thermal ALD of ruthenium on (10-15)-oriented ruthenium by sequential exposure to Ru(dmpd)2 and O<sub>3</sub>, doses: 10 Pa for 2 s then 100 Pa for 10 s, with 5 s purges, dmpd: 2,4-dimethylpentadienyl; a mean-field microkinetic model on r2SCAN+rVV10//rev-vdW-DF2 (worse than guessing on published processes) (remark: this model missed its lab check; every site acts as a step edge in the model; the precursor already loosens a ligand as it lands; the model has no sink for the precursor's carbon, so any that stays limits growth; saturation is unsure, as dense layers rebuild the surface; self-limited growth); net Ru growth per cycle (200 °C) 4.3 atoms/nm²; net Ru growth per cycle (300 °C) 3.9 atoms/nm²; net Ru growth per cycle (400 °C) 3.1 atoms/nm²